monoclinic rubidium manganese titanium oxide RbMn$_3$TiO$_8$ (Cm, no. 8) was studied in r2SCAN meta-GGA, where its ρ$_{calc}$ equals 3.54 g/cm³, its ΔE vs. competing phases equals 56 meV per atom and its E$_{coh}$ equals 5.23 eV per atom.

orthorhombic C$_2$CaLiN (Cmc2$_1$, no. 36) was studied in DFT (PBEsol), where its E$_{form}$ equals -0.36 eV per atom.

Within r2SCAN+U fit to orders, Monte Carlo, monoclinic iron chromium fluoride FeCrF$_6$ (P2$_1$/c, no. 14) is found to have a Néel temperature from energy mapping of 187 K.

cubic Sc-Pt-Cd compound ScPt$_4$Cd (F-43m, no. 216) was studied in r2SCAN meta-GGA, where its magnetization M equals 0.00 μ_B/atom.

Within r2SCAN+rVV10, Lu2Se3 (Pnma) is found to have a mean atomic volume of 22.9 Å3/atom.

orthorhombic lithium copper selenide Li$_5$CuSe$_3$ (Imm2, no. 44) was studied in DD-RSH-CAM with spin-orbit coupling, where its calculated DD-RSH-CAM minimum direct gap minus fundamental gap equals 0.16 eV.

monoclinic lithium lanthanum vanadium oxide LiLa$_2$VO$_6$ (C2, no. 5) was studied in r2SCAN meta-GGA, where its magnetization M equals 0.00 μ_B/atom.

orthorhombic GeSbTi (Pnma, no. 62) was studied in r2SCAN meta-GGA, where its magnetization M equals 0.00 μ_B/atom.

H<sub>7</sub>La<sub>2</sub>Mn (R-3m) (start: HSE06) was studied in GW (G0W0@HSE06), where its calculated electronic band gap equals 1.97 eV.

Within r2SCAN+rVV10, orthorhombic sodium cobalt sulfide NaCoS$_2$ (Pna2$_1$, no. 33) is found to have an E$_{form}$ of -0.68 eV per atom.

orthorhombic Sc-Ti-Co compound ScTi$_2$Co (Cmcm, no. 63) was studied in DFT (PBE), where its E$_{form}$ equals -0.18 eV per atom.

Within r2SCAN meta-GGA, hexagonal Ar$_4$CsKSe (P-6m2, no. 187) is found to have a magnetization M of 0.00 μ_B/atom.

Within r2SCAN+U, monoclinic vanadium fluoride V$_5$F$_{17}$ (C2/m, no. 12) is found to have an E$_{form}$ of -3.08 eV per atom.

trigonal Co-Zn-Al compound Co$_3$ZnAl$_2$ (P-3m1, no. 164) was studied in r2SCAN meta-GGA, where its mean atomic volume equals 11.3 Å3/atom.

Within r2SCAN meta-GGA, tetragonal copper gallium iodide CuGaI$_4$ (I-4, no. 82) is found to have a clamped-ion permittivity ε$_∞$ computed with the r2SCAN functional of 4.87.

Within r2SCAN meta-GGA, MnRh3Ti2Te3 (Imm2) is found to have a magnetization M of 0.66 μ_B/atom.

Within a study of an altermagnet's splitting in HSE06 (with r2SCAN's k-mesh correction), Mn2CrO6 (P42/mnm) (remark: from a coarse k-mesh) is found to have an average altermagnetic splitting ⟨ΔE⟩ from HSE06 of 0.032 eV.

orthorhombic cobalt fluoride CoF$_3$ (Cmmm, no. 65) was studied in r2SCAN+U fit to orders, Monte Carlo, where its Néel temperature from energy mapping equals 620 K. Measurements on CoF3 (R-3c) find a Néel temperature of 460 K (Mössbauer spectroscopy).

Within r2SCAN+U, orthorhombic manganese fluoride MnF$_2$ (Aea2, no. 41) is found to have an E$_{form}$ of -2.93 eV per atom. As measured, MnF2 (P42/mnm) has a formation enthalpy of -803 kJ/mol (298 K).

Within DFT (PBE), cubic thallium zinc fluoride TlZnF$_3$ (Pm-3m, no. 221) is found to have a ρ$_{calc}$ of 7.32 g/cm³, a ΔE vs. competing phases of -17 meV per atom and an E$_{coh}$ of 3.41 eV per atom.

orthorhombic cesium cobalt tungsten chloride CsCoWCl$_6$ (Pmma, no. 51) was studied in r2SCAN+U+rVV10, where its magnetization M equals 0.00 μ_B/atom.

SrZnAs2 (Imm2) was studied in r2SCAN meta-GGA, where its mean atomic volume equals 23.1 Å3/atom.

monoclinic BBeFO$_2$ (P2$_1$, no. 4) was studied in r2SCAN meta-GGA, where its E$_{form}$ equals -2.92 eV per atom.

Within r2SCAN meta-GGA, monoclinic cesium tantalum chloride CsTaCl$_6$ (C2/c, no. 15) (gap: HSE06, wavelength: 589, thickness: 500) is found to have a calculated Kane energy E$_P$ of the lowest direct interband transition of 0.00 eV.